First-principles data

monoclinic ordered Hf<sub>0.5</sub>Zr<sub>0.5</sub>O<sub>2</sub> [P2<sub>1</sub>, #4], W atom occupying a Hf lattice site, ordered phase of the alloy by r²SCAN with HSE06 band edges -> highest stable charge 2 e, lowest stable charge -4 e
anatase titanium dioxide, K in an interstitial position by hybrid DFT (HSE06) (remark: a lower state may be missing; this method missed its lab check) -> highest stable charge 1 e, lowest stable charge 0.00 e
α-Al2O3 [R-3c], Sn on Al's site by r²SCAN with HSE06 band edges (remark: a further charge may be stable; this method missed its lab check) -> highest stable charge 1 e, lowest stable charge -1 e
rhombohedral yttrium oxyfluoride, H in an interstitial position by r²SCAN with HSE06 band edges (remark: a lower state may be missing) -> highest stable charge 1 e, lowest stable charge -1 e
α-germanium telluride [R3m, #160], Zn in an interstitial position by hybrid DFT (HSE06) (remark: a lower state may be missing; a further charge may be stable; this method missed its lab check) -> highest stable charge 2 e, lowest stable charge 0.00 e
CuAu-ordered Ga<sub>0.5</sub>Al<sub>0.5</sub>As [P-4m2, #115], Mg atom occupying an Al lattice site, ordered phase of the alloy by DD-RSH-CAM (remark: this method missed its lab check) -> highest stable charge 0.00 e, lowest stable charge -1 e
GeSi3 [P-4m2], B on Si's site, an ordered alloy, on the 1c site with 4 Si neighbours at a mean 2.36 Å by r²SCAN with HSE06 band edges (remark: this method missed its lab check) -> highest stable charge 0.00 e, lowest stable charge -1 e
ZrO2 [P42/nmc], Sb on Zr's site by DD-RSH-CAM (remark: this method missed its lab check) -> highest stable charge 1 e, lowest stable charge -1 e
cubic ordered InAs<sub>0.25</sub>P<sub>0.75</sub> [P-43m, #215], Mg in an interstitial position, ordered phase of the alloy by DD-RSH-CAM (remark: a further charge may be stable; a lower state may be missing; this method missed its lab check) -> highest stable charge 2 e, lowest stable charge 0.00 e
cuprite cuprous oxide, F in an interstitial position by hybrid DFT (HSE06) (remark: a lower state may be missing; a further charge may be stable; this method missed its lab check) -> highest stable charge 0.00 e, lowest stable charge -1 e
monoclinic ordered Ga<sub>0.125</sub>Al<sub>0.875</sub>N [Cm, #8], Fe atom occupying an Al lattice site, ordered compound, not a random alloy, Wyckoff site 2a, 4 × N at d<sub>avg</sub> = 1.90 Å by hybrid DFT (HSE06) (remark: this method missed its lab check) -> highest stable charge 1 e, lowest stable charge -1 e
tausonite (strontium titanate), Ni atom occupying a Sr lattice site by hybrid DFT (HSE06) (remark: a charge may not be stable; this method missed its lab check) -> highest stable charge 2 e
yttrium aluminum garnet (YAG), Hf atom occupying an Y lattice site by hybrid DFT (HSE06) (remark: a further charge may be stable; this method missed its lab check) -> highest stable charge 1 e, lowest stable charge 0.00 e
zinc-blende indium phosphide [F-43m, #216], Sr atom occupying an In lattice site by r²SCAN+rVV10 with HSE06 band edges (remark: this method missed its lab check) -> highest stable charge 1 e, lowest stable charge -1 e
4H-SiC [P63mc], Ru on Si's site, on the 2b site with 4 C neighbours at a mean 1.89 Å by hybrid DFT (HSE06) -> highest stable charge 1 e, lowest stable charge -1 e
alpha-Si3N4 [P31c], S on N's site, on the 6c site with 3 Si neighbours at a mean 1.73 Å by DD-RSH-CAM (remark: this method missed its lab check) -> highest stable charge 1 e
zinc-blende GeSi [F-43m], Er on Ge's site by r²SCAN with HSE06 band edges (remark: this method missed its lab check) -> highest stable charge 1 e, lowest stable charge -1 e
V_Mo with a neighbouring H adatom in free-standing 1L 2H-MoTe<sub>2</sub> by hybrid DFT (HSE06) -> highest stable charge 1 e, lowest stable charge -1 e
InAl7N8 [Cm], As on Al's site, an ordered alloy, on the 2a site with 4 N neighbours at a mean 1.91 Å by r²SCAN with HSE06 band edges -> highest stable charge 2 e
single B atom adsorbed on a suspended 2H-MoS<sub>2</sub> monolayer by dielectric-dependent range-separated hybrid r²SCAN (remark: a charge is only barely stable) -> highest stable charge 2 e, lowest stable charge -1 e
zinc-blende boron phosphide, Cl atom occupying a P lattice site by hybrid DFT (HSE06) (remark: a further charge may be stable) -> highest stable charge 2 e, lowest stable charge 0.00 e
hexagonal gallium nitride, Ti in an interstitial position by r²SCAN with HSE06 band edges (remark: a lower state may be missing; a further charge may be stable) -> highest stable charge 4 e, lowest stable charge 0.00 e
Dy2O3 [Ia-3], C on Dy's site, on the 24d site with 6 O neighbours at a mean 2.28 Å by r²SCAN with HSE06 band edges (remark: this method missed its lab check) -> highest stable charge 1 e, lowest stable charge -3 e
diamond cubic Si [Fd-3m], Br on Si's site by DD-RSH-CAM (remark: a charge may not be stable) -> highest stable charge 2 e